Computed values

crystal & symmetry & method & cell volume per atom [Å³ per atom] \\
\hline
Bi2GeZr6 & P-6, no. 174 & DFT (PBEsol) & 22.2 \\
Lu2SiZn3 & Fmmm, no. 69 & PET-OMAD-S (machine-learned potential) & 17.8 \\